Simulation summary

Crystal & Case & Theory & Remark & E_ads for reactive adsorption from the gas phase (negative if exothermic) [eV] \\
\hline
GeCl4 adsorbed on bare monoclinic ZrO2(-111) & coverage 0.75 per nm², reacted: split into GeCl3 (on O and Zr) and Cl (on Zr), 1 Ge-Cl bond opened & ωB97M-V//r²SCAN+rVV10 & not checked against measurements; other products may be lower & -2.67 \\
acetic acid adsorbed on amorphous Ta2O5 with 4.7 OH per nm² & coverage 0.79 per nm², reacted: split into C2H3O2 (on Ta) and H (on O), 1 O-H bond opened & rev-vdW-DF2//r²SCAN+rVV10 & not checked against measurements; one small patch, and a learned potential made the glass; the surface is metastable, as it has a lower form; other products may be lower & -1.35 \\
HCOOH/aminated m-HfO2(001) (3.8 μ-NH2 and 3.8 μ-OH per nm²) & coverage 0.95 per nm², reacted: split into CHO2 (on Hf) and H (on N), 1 O-H bond opened & rev-vdW-DF2//r²SCAN+rVV10 & not checked against measurements; the surface is metastable, as it has a lower form; other products may be lower & -1.59 \\
C2H4 adsorbed on bare Ti-terminated TiN(111) & coverage 1.08 per nm², reacted: split into C2H2 (on Ti) and 2 × H (on Ti), 2 C-H bonds opened & r²SCAN+rVV10 & this method missed its lab check; the slab's magnetism is unchecked; the slab's magnetism is probably much exaggerated; other products may be lower & -5.09 \\
acetic acid adsorbed on bare β-Si3N4(10-10) & coverage 0.76 per nm², reacted: split into C2H3O2 (on Si) and H (on N), 1 O-H bond opened & HSE06-D3//r²SCAN+rVV10 & not checked against measurements; other products may be lower & -5.65 \\
AlEt3 adsorbed on bare AlN(10-10) & coverage 1.08 per nm², reacted: split into AlC4H10 (on Al and N) and C2H5 (on Al), 1 Al-C bond opened & r²SCAN+rVV10 & not checked against measurements; counts from the monomer, though the vapour can be largely dimers; other products may be lower & -4.03 \\